## Ga4CoTh in Cmcm
WC results
N(E) within ~0.4 eV of E_F: 0.432 states/eV per atom

## C14 Os2Zr, +2.4% (0001) biaxial strain
LDA (VWN) results
N(E) within ~0.4 eV of E_F: 0.961 states/eV per atom

## AlTa3C2 in P6_3/mmc
PBEsol results
N(E) within ~0.4 eV of E_F: 0.198 states/eV per atom

## Hf3Nb3Al2C4 in P-3m1
WC results
N(E) within ~0.4 eV of E_F: 0.318 states/eV per atom